Simulation summary

crystal	case	functional	EA [eV]
TaNbSe2S2I4	freestanding sheet, +3% uniaxial strain in its plane, at right angles to a shortest lattice vector, other dimensions held	DFT-PBE	3.64